DFT results

- amorphous In-Ga-Zn-O (In:Ga:Zn = 2:3:1), O atom (bonded to 2 In and 1 Ga; 3.25 Å from the defect) at an O vacancy (charge 0; the missing O was bonded to 2 In and 2 Ga; nearest metals Ga at 1.6 Å, In at 2.0 Å, In at 2.2 Å, Ga at 2.2 Å and Zn at 3.5 Å): r²SCAN (remark: not checked against measurements; a learned potential made the glass; with the core hole its sign may differ) O 1s binding energy shift in the initial-state approximation, relative to the O mean in the pristine film 0.36 eV, initial-state O 1s core-level shift (CLS) from the same atom's binding energy in the pristine structure 0.06 eV
- amorphous In-Ga-O with In:Ga = 1:2, O atom (bonded to 1 In and 2 Ga at 1.87 to 2.13 Å), defect-free, quenched sample 5: HSE06 on r2SCAN geometries (remark: such values missed their lab check; a learned potential made the glass) ¹⁷O quadrupolar coupling constant C_Q 5.42 MHz
- clean Ag(111), ordered monolayer of the alcohol C4H10O (R-OH → RO* + ½ H2, R = butyl), 4.63 molecules per nm², 1 per cell: optB88-vdW on rev-vdW-DF2 geometries (remark: not checked against measurements; noisy by about 0.05 eV) WF of the uncoated surface 4.77 eV
- MgZn7Se8 (F-43m), Pt on Mg's site, an ordered alloy: r²SCAN (remark: this charge state isn't settled) Bader charge on Pt for defect charge state q = +2 0.17 e, Bader charge on Pt for defect charge state q = +1 0.17 e
- rhombohedral LaAlO3 (R-3c), interstitial Ag: r2SCAN with HSE06 band edges (remark: a lower state may be missing) ZPL position for electron capture by a center of charge +2 3.51 eV, lattice reorganization energy λ (e⁻ capture, initial q = +2) 1.02 eV, mean phonon energy E<sub>ph</sub> for capture of an electron by the +2 charge state 78 meV, lower bound on the Huang–Rhys factor S for electron capture in charge state +2 13.1, classical CC-diagram barrier to nonradiative electron trapping by a defect of charge +2 1.52 eV, full width at half maximum of the emission band at 300 K for electron capture at charge +2 0.70 eV
- elementary step CH<sub>2</sub>C(O)O* + O* → CHC(O)O* + OH* on Pt(111): RPBE//rev-vdW-DF2 (remark: not checked against measurements) surface reaction energy ΔE, each adsorbate in its own cell -0.31 eV
- tetragonal RuO<sub>2</sub> (#136), B trapped at a vacancy of Ru, B next to 3 O, including the vacancy's formation, B taken from α-rhombohedral B, removed Ru referred to the pure element: r2SCAN+rVV10 on rescaled r2SCAN geometries (remark: not checked against measurements; run without spin, though r2SCAN would give the crystal moments) solution energy without ZPE correction -1.07 eV
- orthorhombic Si<sub>2</sub>N<sub>2</sub>O (#36), interstitial H adjacent to an O monovacancy (H<sub>i</sub>–V<sub>O</sub>), charge +1, atom: Si with 3 N at 1.69 Å and 1 H at 1.70 Å, 1.7 Å from the defect: r²SCAN (remark: the H fills the vacancy) ground-state Bader charge of Si 2.96 e, change in Si Bader charge relative to the perfect crystal -0.17 e
- cubic GaP, Sn incorporated on the P sublattice (Sn<sub>P</sub>), net spin 1 μB at charge 0 and 0 μB at charge -1: HSE mass-weighted displacement ΔQ between charge states 0 and -1 1.95 amu^½ Å, ΔR<sub>max</sub> between charge states 0 and -1 0.11 Å
- bare 4H-SiC(11-20), recoil ejection of C from the surface, kick along the outward normal to the C atom, which has 4 C-Si bonds to the surface and lies 1.56 Å below the highest atom, 1.07 nm² cell at 0 K, one trajectory after a recoil of 17.77 eV: r2SCAN molecular dynamics C kinetic energy perpendicular to the surface at 37.7 fs 2.48 eV, C kinetic energy perpendicular to the surface at 45.92 fs 1.53 eV, C kinetic energy perpendicular to the surface at 58.26 fs 0.84 eV, C kinetic energy perpendicular to the surface at 72.76 fs 0.64 eV
- Ge(111) with a monolayer of H (one on each outermost Ge atom), etch step (*Ge)Si(OH)3 + HCl(g) → *GeH + SiCl(OH)3(g) (HCl breaking the last Si-Ge back bond), 1.25 nm² cell: HSE06-D3(BJ)//r2SCAN+rVV10 (remark: its k-points omit Γ, so the gap may be too wide) position of the slab's lowest empty electronic level after the step and loss of any gaseous product (vacuum level set to zero) -3.05 eV
- HfO2 (Pca21), C on O's site next to a vacancy of O, charge +3, at a 3-fold site of O and a 4-fold site of O, C1 symmetry, local vibrational mode: the only one, mainly a stretch of O-C: r²SCAN (remark: its lab check passed, but had no case like this) harmonic vibrational frequency 1031 1/cm, harmonic frequency with ¹³C substituted for ¹²C at the defect C atom 1004 1/cm, harmonic LVM frequency with one ¹⁶O located 1.41 Å from the defect C replaced by ¹⁸O 1014 1/cm
- aqueous conversion of [TaO(C2H4NO2)2(OH)2]⁻ (pentagonal bipyramidal, singlet, ligand bound by 2 amine N and 2 carboxyl O) to [TaO(C2H4NO2)(C2H5NO2)(OH)3]⁻ (octahedral, singlet, ligand bound by 2 carboxyl O, protonated at amine N), balanced by liquid water; ligand, in any protonation state: glycinate: LC-ωPBE-D3(BJ)/SMD//B3LYP-D4 with no outer waters (remark: not checked against measurements) standard ΔG at 25 °C 29.5 kJ mol⁻¹
- amorphous In-Ga-Zn-O (In:Ga:Zn = 1:3:2), O atom (bonded to 1 In and 2 Zn; 3.25 Å from the defect) at interstitial H (charge -1; as H on metal; nearest metals Ga at 1.8 Å, In at 2.1 Å, Ga at 2.5 Å, Zn at 2.6 Å and Ga at 2.6 Å): LAK on r2SCAN geometries (remark: such values missed their lab check; a learned potential made the glass; usually not the lowest form at this charge) ¹⁷O quadrupolar coupling constant C_Q 4.31 MHz
- amorphous In-Ga-Zn oxide (In:Ga:Zn = 2:1:1), Zn atom (bonded to 4 O; to 3 O without the defect; 2.40 Å from the defect) at interstitial H (charge -1; as a hydroxyl; nearest metals Zn at 2.4 Å, Zn at 2.4 Å, Ga at 2.8 Å, In at 2.9 Å and Ga at 3.0 Å): r²SCAN (remark: not checked against measurements; a learned potential made the glass; it may ionize in a larger cell; metals trap two of the electrons, and in HSE06 such forms are almost never as stable as charge +1; without the cell's charged background, about 0.2 eV higher per unit of positive charge; with the core hole its sign may differ) Zn 1s binding energy shift in the initial-state approximation, relative to the Zn mean in the pristine film -0.33 eV, initial-state Zn 1s core-level shift (CLS) from the same atom's binding energy in the pristine structure -0.79 eV
- amorphous In-Ga-Zn-O (In:Ga:Zn = 3:1:1), Ga atom (bonded to 4 O at 1.81 to 1.86 Å), defect-free, quenched sample 6: HSE06 on r2SCAN geometries (remark: such values missed their lab check; a learned potential made the glass) C_Q(⁷¹Ga) 16.2 MHz